crystal  case  functional  r‡(C–C), breaking bond [Å]  absolute value of the transition-state imaginary frequency, frozen slab [1/cm]  transition-state net Bader charge of the adsorbate [e]  ZPE correction to the forward barrier [eV]
breakdown of CCHC already adsorbed on ruthenium (10-11) into CHC* and adsorbed C  -  rev-vdW-DF2  1.91  308  -1.23  -0.04
breakup of a C6 chain into CCCC and C2 (all adsorbed) on the aluminum/iridium-terminated (110) face of IrAl  chain-C6: a chain of bare carbon atoms  rev-vdW-DF2  1.92  522  -2.49  -0.05
C2H5(ads) → CH3(ads) + CH2(ads) on Mo(111)  -  rev-vdW-DF2  2.16  374  -0.72  -0.09
CH3C(O)NC(ads) → CH3(ads) + CNCO(ads) on Co(0001)  -  rev-vdW-DF2  1.97  378  -1.19  -0.13
the reaction CHC* → CH* + C* on Ir(211)  -  rev-vdW-DF2  2.28  255  -0.67  -0.06
CH2C(CH)O(ads) → CHCO(ads) + CH2(ads) on Cu(111)  -  rev-vdW-DF2  2.24  343  -0.89  -0.11
the reaction CH2CN* → CH2* + CN* on Ni-terminated δ-Ni2Si(100) (axes b < a < c)  -  rev-vdW-DF2  1.87  375  -1.07  -0.05
the reaction CHCCHCHC* → CCHCHC* + CH* on Al-terminated γ-TiAl(110)  -  rev-vdW-DF2  2.07  398  -4.67  -0.07
CH2CCO(ads) → CH2C(ads) + CO(ads) on Rh(111)  -  rev-vdW-DF2  1.64  368  -0.45  -0.05
CCHCHC(ads) → 2 CHC(ads) on NbSi2(10-12) with Si termination  -  rev-vdW-DF2  2.24  205  -4.07  -0.13
dissociation of adsorbed C2 into 2 C adatoms on Ni/Si-terminated NiSi(111)  -  rev-vdW-DF2  2.45  64  -3.46  -0.06
decomposition of adsorbed CH2C to adsorbed CH2 and adsorbed atomic carbon on Al/Ni-terminated NiAl(110)  -  rev-vdW-DF2  2.12  373  -2.18  -0.08